DFT results

LDA gives Ge7C (C2/m) (+0.75% biaxial strain in the (001) plane) an average volume per atom of 20 Å3/atom.
r²SCAN predicts that trigonal K2AgI3 (P-3m1) has a calculated bandgap energy of 3.1 eV.
PET-OMAD-S (machine-learned potential) gives rhombohedral Ta3Mo3ZnGe (R3) an elastic stiffness c44 of 107.3 GPa.
revPBE predicts that cubic PtIn2 (Fm-3m) has an E_f of -0.5 eV per atom.
rev-vdW-DF2 gives B2NSb (P3m1) an E_f of 0.7 eV per atom.
PBE+D3(BJ) gives tetragonal Fe2PBr (P4mm) (no spin) an average volume per atom of 17 Å3/atom.
PBE predicts that orthorhombic SnSi9 (Imm2) (remark: doubtful) has an electron effective mass m* of 0.25 m0.
PBE predicts that orthorhombic Pb2SnTiO6 (Amm2) has an average volume per atom of 14 Å3/atom.